Computed values

Zn4Cu2Ru2La3 (Immm, No. 71) by r2SCAN => atomic volume 20 A^3/atom
defect chalcopyrite CdGa2S4 (I-4) by G₀W₀@r2SCAN => minimum direct G0W0 band gap (r2SCAN starting point) 3.78 eV, difference between the direct and fundamental band gaps (G0W0 from r2SCAN) 0.00 eV [measured: smallest direct gap = 3.25 eV (thiogallate, 300 K, forbidden transition, optical)]
orthorhombic Bi2Se3 (Pnma) by HSE06 => calculated VBM–CBM gap 1.5 eV [measured: Bi2Se3 (rhombohedral, R-3m): band gap = 0.3 eV (single crystal)]
60 nm thick Ge layer doped with 1×10²⁰ cm⁻³ P on a substrate with 1×10¹⁶ cm⁻³ Ga after annealing for 0.3 s at 750 °C by VASP (LDA) => active doping level at the surface 5.64 10¹⁹ cm⁻³
(010)-oriented Th3CN2 surface (Immm, No. 71) by PBE => surface energy σ 1.4 J m-2
AlLaF6 (C2/m, No. 12) by HSE06 => calculated smallest direct band-gap energy Eg,dir 8.49 eV
(010)-oriented Be4P6N12S surface (Cm, No. 8) by r2SCAN => surface energy σ 1.0 J m-2
WS2 grown at 1100 °C (anion share 0.92) with Nb at a doping level of 10^20.46 cm⁻³ by VASP (PBEsol) (remark: an upper limit) => log₁₀(compensating charge density/cm⁻³) 12
pyrochlore bismuth platinate by r2SCAN => mass density 10.79 g/cc, energy relative to competing phases 11 meV atom⁻¹, cohesive energy per atom 4.23 eV per atom
lithium orthoantimonate (Li3SbO4) (P2/c, No. 13) by DD-r2SCANH with spin-orbit coupling => calculated VBM–CBM gap 6.8 eV
LiPtAl2 (Fm-3m), (110) surface by PBE => surface energy σ 1.2 J m-2
NiCaO3 (R-3, No. 148) by r2SCAN+U => ΔEf -1.7 eV per atom